compound, system, functional, remark, result
α-cristobalite SiO2(101) surface with 4.9 single silanol groups per nm², "band of the torsion of OH bonded to Si (mixed with the Hf-C stretch of CH3 bonded to Hf; one mode per cell) at the reacting site after the step O-H* + HfCp2Me2 → O-Hf(C5H5)2Me* + CH4, 1.6 nm² surface cell", rev-vdW-DF2, such values missed their lab check in r2SCAN+rVV10; the product may have lower forms, harmonic wavenumber 440 1/cm
gas-phase ion-pair formation e⁻ + Se(NMe2) → Se⁻ + NMe2⁺ (rearranged) + e⁻, -, B2GP-PLYP-D3(BJ)//ωB97X-D3(BJ), not checked against measurements, thermochemical threshold E_th(0 K) 6.29 eV